Computed values

Compound  System  Theory  Remark  Result
gaseous IrH(CH2CHCH2)(OH)(CO)3  -  ωB97X-D3(BJ)  -  electric dipole magnitude 2.22 D
gaseous Nb(NH2NH)(CH3)2Cl2  -  ωB97X-D3(BJ)  -  electric dipole magnitude 6.80 D
gaseous Ni(CH3O)(NO)  -  ωB97X-D3(BJ)  spin-contaminated  electric dipole magnitude 0.33 D
gaseous Mo(C9H14N2)(CO)5 (C9H14N2 has SMILES C=CCN1[C-]=[N+](CC=C)CC1)  from the crystal with space group P21/c, 4 formula units per primitive cell, hypothetical packing copied from the W analogue  rev-vdW-DF2  -  magnitude of the molecular dipole 8.54 D; lowest harmonic vibrational frequency 19 cm⁻¹; mean Mo–C bond distance 2.077 angstrom
gaseous InC7H16N, the monomer of In2(C5H10N)2(Me)4 (C5H10N has SMILES [NH-]C1CCCC1)  from the crystal with space group P21, hypothetical packing copied from the Al analogue  rev-vdW-DF2  -  magnitude of the molecular dipole 0.56 D; lowest harmonic vibrational frequency 12 cm⁻¹
an isolated pair of neutral Os and Hg atoms  lowest electronic state found, positive if the Hg end is positive  scalar-relativistic r2SCAN  -  dipole at 0.45 Å internuclear separation 0.28 D; dipole at 0.5 Å internuclear separation -1.43 D; dipole at 0.6 Å internuclear separation -1.31 D; dipole at 0.7 Å internuclear separation -3.25 D; dipole at 0.8 Å internuclear separation -1.39 D; dipole at 0.9 Å internuclear separation -1.29 D
gaseous Ir(C8H13O3)3 (C8H13O3 has SMILES CC([O-])=CC(=O)OC(C)(C)C)  from the P21/c structure with 4 formula units per primitive unit cell, hypothetical, modelled on the Fe analogue's crystal packing  rev-vdW-DF2  -  magnitude of the molecular dipole 3.51 D; mean Ir–O bond distance 2.022 angstrom
gaseous WH3(O)F  -  ωB97X-D3(BJ)  -  electric dipole magnitude 1.24 D
gaseous RhH(CH3O)(hfac)(CO)  hfac: hexafluoroacetylacetonate  ωB97X-D3(BJ)  -  electric dipole magnitude 0.92 D
gaseous Ti(CH2tBu)Cl3  name: trichloro(neopentyl)titanium  ωB97M-V without VV10//ωB97X-D3(BJ)  -  permanent dipole moment (PDM) 2.48 D
gaseous MoH(OSi(CH3)(OSiH3)2)(MeCp)(CO)(NO)  -  ωB97X-D3(BJ)  -  electric dipole magnitude 4.38 D
gaseous W((CH3)3CN)2(N(CH3)2)(HCOO)  -  ωB97X-D3(BJ)  -  electric dipole magnitude 1.73 D
gaseous Fe(phen)2(CNS)2  from the crystal with space group Pbcn, 4 formula units per primitive cell  rev-vdW-DF2  -  magnitude of the molecular dipole 12.27 D; mean Fe–N bond distance 2.127 angstrom
gaseous BMe2(CH2SiMe3)  name: dimethyl(trimethylsilylmethyl)borane  ωB97M-V without VV10//ωB97X-D3(BJ)  -  permanent dipole moment (PDM) 0.37 D
gaseous Sc(CH3N(CH3)NH)Br2  -  ωB97X-D3(BJ)  -  electric dipole magnitude 5.96 D
gaseous Hf(C17H29)(C7H7) (C17H29 has SMILES CC(C)(C)c1cc(C(C)(C)C)[c-](C(C)(C)C)c1, C7H7 has SMILES C1=CC=C[CH-]C=C1)  from the P21/c structure with 4 formula units per primitive unit cell, hypothetical, modelled on the Zr analogue's crystal packing  rev-vdW-DF2  -  magnitude of the molecular dipole 2.82 D; mean Hf–C bond distance 2.382 angstrom